Crystal & Symmetry & System & Functional & Remark & Result \\
\hline
anatase TiO2 & - & (112) film at 0% biaxial strain, space group I41/amd, the ideal anatase cell's axes a ≤ b, single domain at 0 K and fixed strain & PBEsol & the same calculation in r2SCAN+rVV10 missed its lab check & out-of-plane dielectric constant between fields of ±1 MV/cm 54.7; induced OOP polarization at a bias field of 1 MV/cm 4.76 μC cm⁻²; out-of-plane energy storage density at 1 MV/cm 2.39 J/cm³ \\
TS2 for cleavage of the Si–N bond of Si(OH)3–NHSiH3 (silicon nitride cluster model) by aqueous NH3 & - & 3 further explicit waters, etchant at 1 mol/L, associative path; at this point: H transfer & ωB97M-V/SMD//B3LYP-D4 & - & Si-N Wiberg bond order (bond to the leaving group) 0.51; central Si atomic charge (IAO) 1.83 e; charge of the departing N atom in the intrinsic atomic orbital basis -1.08 e \\
GaAs & F-43m, #216 & recoiling As atom, 144-atom simulation box at 0 K, 4 bonded Ga neighbours, knock-on along [-0.2 -1 -0.57] at 29° to the direction towards one of them, Ga atom 2.1 Å forward along the recoil axis and 1.2 Å off it & r2SCAN molecular dynamics & - & max. PKA displacement (E_PKA = 20.6 eV) 3.50 Å; max. PKA displacement (E_PKA = 22.6 eV) 3.44 Å; max. PKA displacement (E_PKA = 24.8 eV) 3.36 Å \\
O vacancy occupied by a single H atom in amorphous In-Ga-Zn-O (In:Ga:Zn = 10:1:1) & - & mean of the values at the individual sites & DD-PBE0 & a learned potential made the glass; not checked against measurements; in r2SCAN it would probably ionise first at some sites & Ea,min of the single hop from H on metal to hydroxyl, q = +1 1.13 eV; Ea,min of a single metal-to-metal H hop, q = +1 1.64 eV \\
second transition state for In–Sb bond cleavage in In(OH)2(H2O)-SbH2 (InSb cluster model) by HCl in aqueous solution & - & 3 further explicit waters, etchant at 1 mol/L, its parts already together, a path on which the metal first binds the new group; at this point: 3 H transfers & ωB97M-V/SMD//B3LYP-D4 & - & In-Sb Wiberg bond order (bond to the leaving group) 0.78; central In atomic charge (IAO) 1.23 e; charge of the departing Sb atom in the intrinsic atomic orbital basis 0.40 e \\
cleavage of adsorbed cyclo[CH(SiH2)CHCHCHCH] into adsorbed cyclopentadienyl and adsorbed SiH2 on the mixed Ni/Si-terminated NiSi(111) surface & - & - & r2SCAN+rVV10//rev-vdW-DF2 & the same calculation in rev-vdW-DF2 missed its lab check; further bonds break past the saddle & reaction barrier measured from the adsorbed reactant 0.41 eV \\
a-GaZnO (Ga:Zn = 1:5) & - & O atom (bonded to 1 Ga and 3 Zn; 2.89 Å from the defect) at an O vacancy (charge +2; the missing O was bonded to 1 Ga and 2 Zn; nearest metals Zn at 2.0 Å, Ga at 2.0 Å, Zn at 2.5 Å, Zn at 3.2 Å and Ga at 3.2 Å) & r²SCAN & such values missed their lab check; a learned potential made the glass & C_Q (e²qQ/h) of ¹⁷O -3.08 MHz; ηQ 0.69 \\
β-Si3N4(0001) bearing 6.0 NH2 and 6.0 NH per nm², following the adsorption of 2.7 HF per nm² & - & surface area of 1.50 nm² per cell & HSE06//r2SCAN+rVV10 & - & shift of the vacuum level from the unmodified surface, relative to the potential deep in the slab 0.54 eV \\
an isolated pair of neutral F and Ti atoms & - & lowest electronic state found, positive if the Ti end is positive & scalar-relativistic r2SCAN & - & dipole at 0.125 Å internuclear separation -1.67 D; dipole at 0.15 Å internuclear separation -2.04 D; dipole at 0.2 Å internuclear separation -2.06 D; dipole at 0.25 Å internuclear separation 1.70 D; dipole at 0.3 Å internuclear separation 1.68 D; dipole at 0.35 Å internuclear separation 1.31 D \\
Al-doped, O-deficient Pca2_1 Hf0.5Zr0.5O2 with Al on 6.25% of cation sites and O vacancies on 1.56% (charge-compensating) plus 1.56% (uncompensated) of the O sites & - & relaxed lattice parameters and positions (zero stress), one Hf15Zr15Al2O62 SQS, no configurational averaging & r2SCAN+rVV10 & not checked against measurements & a-axis lattice parameter 5.231 Å; cell length b 5.013 Å; lattice constant c 5.040 Å \\
clean tungsten (110) surface & - & reaction C2H3O2* → C2H3O* + O* at a full inhibitor layer of acetic acid (bound by AcOH → C2H3O2* + ½ H2; 7.4 per nm²), A = 1.48 nm² per cell & transition-state theory on rev-vdW-DF2//r2SCAN+rVV10 & r2SCAN+rVV10 missed its lab check on layers' densities and losses; the products may lie far above their lowest places & log kb (base 10, backward reaction, s⁻¹) at 250 °C 11.9 \\
amorphous InGaZnO4 with 6.9 OH groups/nm² & - & I atom (bonded to Si; accepting an H bond from O) of intact adsorbed SiH2I2, adsorbed at an areal density of 0.86/nm² & r2SCAN+rVV10 & one small patch, and a learned potential made the glass; the surface is metastable, as it has a lower form; at best metastable, as a reacted form is lower & I–Si bond length 2.47 Å; H-bond distance as acceptor, measured to the H on the donor O 2.85 Å; height along the surface normal, measured from the adsorbate-free slab's topmost heavy atom 2.5 Å \\
gas-phase reaction Te(OH)2 → Te(OH) + OH & - & - & CCSD(T)//PBE0-D3(BJ) & not checked against measurements & BDE at 298 K 283.4 kJ/mol \\
amorphous In-Ga-Zn oxide (In:Ga:Zn = 3:1:1) & - & O atom (bonded to 3 In and 1 Zn; 3.19 Å from the defect) at an O vacancy (charge +2; the missing O was bonded to 2 In, 1 Ga and 1 Zn; nearest metals Zn at 2.1 Å, In at 2.5 Å, In at 2.5 Å, Ga at 2.7 Å and In at 3.5 Å) & LAK on r2SCAN geometries & such values missed their lab check; a learned potential made the glass; includes a lasting rearrangement of the glass & C_Q (e²qQ/h) of ¹⁷O -2.23 MHz \\
amorphous In-Ga-Zn oxide (In:Ga:Zn = 1:3:2) & - & Zn atom (bonded to 4 O at 1.91 to 2.11 Å), defect-free, quenched sample 5 & LAK on r2SCAN geometries & such values missed their lab check; a learned potential made the glass & ⁶⁷Zn NQCC (C_Q) 23.7 MHz \\
amorphous HfO2 with 6.7 OH per nm² & - & reaction O-H* + HfCp(NMe2)3 → O-Hf(C5H5)(NMe2)2* + HNMe2 (HfCp(NMe2)3 = (cyclopentadienyl)tris(dimethylamido)hafnium) at a full inhibitor layer of hexanethiol (bound by HexSH + OH* → C6H13S* + H2O; 4.2 per nm²), 1.19 nm² cell & optB88-vdW//r2SCAN+rVV10 & not checked against measurements; from a constrained structure, not a true saddle; one patch of a glass that a learned potential made & apparent activation energy relative to the separated reactants 4.54 eV; reaction barrier from the adsorbed state 5.50 eV; ΔE‡ shift of the TS level by the inhibitor (inhibited − uninhibited, best site on each) 6.27 eV \\
aqueous-phase ligand substitution [Zn(H2O)6]²⁺ + HS⁻ → [Zn(HS)(H2O)4]⁺ + 2 H2O & - & ligand, in any protonation state: sulfide & ωB97M-V/C-PCM//B3LYP-D4 with no outer waters & the same calculation in ωB97M-V/SMD missed its lab check & log K for binding at 25 °C 10.3 \\
isolated Kr⁰–Pd⁰ atom pair & - & lowest-lying state found, measured from the free-atom dissociation limit & scalar-relativistic PBE0 & not checked against measurements & interatomic potential at 1.3 Å 47.54 eV; interatomic potential at 1.4 Å 30.53 eV; interatomic potential at 1.5 Å 19.50 eV; interatomic potential at 1.6 Å 12.28 eV; interatomic potential at 1.8 Å 4.536 eV; interatomic potential at 2 Å 1.407 eV \\
bare Cu(111) & - & bis(cyclopentadienyl)cobalt adsorbed on a full inhibitor layer of acetylacetone (enol) (bound by Hacac → C5H7O2* + ½ H2; 2.7 per nm²), 1.48 nm² cell & transition-state theory on optB88-vdW//r2SCAN+rVV10 & not checked against measurements; the inhibitors move aside, over an unknown barrier; with estimated vibrations & Arrhenius activation energy for molecular desorption (250 °C) 0.79 eV; log10 of the molecular desorption rate constant in s⁻¹ at 150 °C 7.0; log10 of the molecular desorption rate constant in s⁻¹ at 250 °C 8.8; log10 of the molecular desorption rate constant in s⁻¹ at 350 °C 10.0 \\
the gas-phase dissociation WSCl4⁺ → WSCl3⁺ + Cl & - & - & ωB97M-V//ωB97X-D3(BJ) & not checked against measurements & E_diss at 0 K 0.59 eV \\
F-43m 3C-SiC with 1.56% As occupancy of the C site (7.6×10²⁰ cm⁻³) & - & periodic charge-neutral doping, pristine r2SCAN lattice constants, SOC not included & HSE06 on r2SCAN geometries & not checked against measurements & EF − EC (rigid-band approximation, undoped host at the same electron concentration) 0.431 eV; rigid-band DOS at EF of the host at the same n-type carrier concentration 2.8e+21 per eV per cm³ \\
H-terminated Si(111) (one H per top-layer Si atom) & - & reacted ClF3 (split into ClF (with no bond to the surface) and 2 × F (on Si)), adsorbed at an areal density of 0.87/nm² & r2SCAN on r2SCAN+rVV10 geometries & other products may be lower & vacuum level (VL) shift due to the adsorbate, referenced to the adsorbate-free surface 0.33 eV \\
bilayer of WSSe (S-W-Se from the bottom) on MoSSe (S-Mo-Se from the bottom) midway between AbA BcB and AbA CaC stacking & - & site order bottom to top, uppercase = anion, coherently strained layers & r2SCAN+rVV10 & not checked against measurements & relative energy with respect to AbA BcB stacking 16.46 meV per unit cell; interlayer distance between facing atomic planes 3.306 Å; potential step (top vacuum minus bottom vacuum) 1414.5 mV \\
the gas-phase reaction SiH3(NEt2) + H2O → SiH2(NEt2)(OH) + H2 & - & - & transition-state theory on r2SCAN-D4//PBE0-D3(BJ) & not checked against measurements; the barrier from the reactants' complex may be much higher & log10 of the rate per molecule in s⁻¹ at a co-reactant partial pressure of 100 Pa and 200 °C -10.5; log10 of the rate per molecule in s⁻¹ at a co-reactant partial pressure of 100 Pa and 300 °C -8.4; log10 of the rate per molecule in s⁻¹ at a co-reactant partial pressure of 100 Pa and 400 °C -6.9 \\
gas-phase reaction SnMe3(NEt2) → SnMe2(NEt2) + Me & - & - & a collision-limit estimate on ωB97M-V//PBE0-D3(BJ) & not checked against measurements & log10 of the upper limit to the high-pressure-limit rate constant (s⁻¹) at 200 °C -12.6; log10 of the upper limit to the high-pressure-limit rate constant (s⁻¹) at 300 °C -7.2; log10 of the upper limit to the high-pressure-limit rate constant (s⁻¹) at 400 °C -3.4 \\
CH adsorbed on Rh(111) precovered with 6.0 CO per nm² & - & 1.01 nm² cell & optB88-vdW//rev-vdW-DF2 & the same calculation in rev-vdW-DF2 missed its lab check on clean surfaces & formation energy referenced to gas-phase CH4 and H2 0.71 eV; E_ads − E_ads(clean surface), positive if weaker 0.05 eV \\
o-ZrO2 (Pca2₁, polar) & - & +2% biaxially strained (001) film, homogeneous polarization reversal along the T-phase path & HSE06 on r2SCAN+rVV10 geometries & - & calculated bandgap (at the transition state) 5.77 eV \\
C vacancy with 3 N in place of 3 Si beside it near the interface of SiO2 on the polar faces of 4H-SiC & - & 3.8 Å deep in 4H-SiC, interface 1, Si-face (0001) 4H-SiC/SiO2 & HISS & one site in one model; shallow levels aren't counted; the defect moves or rebonds away from this site; includes a wider rearrangement of the stack; probably a metastable form; a broken-symmetry spin state & stable charge state at the VBM of 4H-SiC 4 e; thermodynamically stable charge state with the Fermi level at the 4H-SiC CBM -3 e \\
reaction Ru(CF3C(O)CC(CF3)O)(hfac)(CO)2* → Ru(hfac)(CO)2* + CF3C(O)CC(CF3)O* on Ru(0001) & - & hfac: hexafluoroacetylacetonate & rev-vdW-DF2 & this method missed its lab check; close to its periodic image, so may depend on the cell's size & reaction barrier measured from the adsorbed reactant 0.89 eV \\
amorphous mixed oxide of indium, gallium and zinc in the atomic proportions 2:2:1 & - & In atom (bonded to 5 O; 3.18 Å from the defect) at interstitial H (charge -1; as a hydroxyl; nearest metals Ga at 2.4 Å, Zn at 2.6 Å, Zn at 2.6 Å, In at 2.8 Å and Ga at 2.9 Å) & LAK on r2SCAN geometries & such values missed their lab check, which had only other elements; a learned potential made the glass; it may ionize in a larger cell; metals trap two of the electrons, and in HSE06 such forms are almost never as stable as charge +1; the sign means little, as η is near 1 & C_Q(¹¹⁵In) 217 MHz \\
3C-SiC:As (F-43m, [As] = 1.5×10²¹ cm⁻³, 3.12% of Si sites) & - & periodic charge-neutral doping, pristine r2SCAN lattice constants, SOC not included & TASK on r2SCAN geometries & not checked against measurements & change in VBM energy due to doping, with the host atom cores as reference -0.056 eV; unfolded spectral weight of the valence band maximum 100 %; percentage contribution of arsenic to the valence band maximum (VBM) 0.6 %; EC(doped) − EC(undoped) with the host cores aligned -0.090 eV; Bloch spectral weight of the CB edge 100 %; proportion of the CBM wavefunction residing on As 3.9 % \\
the aqueous equilibrium [Co(H2O)6]²⁺ + NH2OH ⇌ [Co(NH2OH)(H2O)5]²⁺ + H2O & - & ligand, in any protonation state: hydroxylamine & r2SCAN-D4/SMD//B3LYP-D4 with no outer waters & the same calculation in ωB97M-V/SMD missed its lab check; the method's mean absolute error on like measurements is 8.8 log units & log K for binding at 25 °C 2.6 \\